Simulation summary

r2SCAN+rVV10 predicts that a surface Ti atom (bonded to 5 N, and to S of the adsorbate; 0.1 Å below the adsorbate-free surface's top heavy atom) beside intact adsorbed MeSH on bare TiN (100) substrate (θ = 0.86 nm⁻²) has a shortest bond length Ti-N of 2.07 Å, a longest bond length Ti-N of 2.13 Å and a bond length Ti-S (to the adsorbate) of 2.66 Å.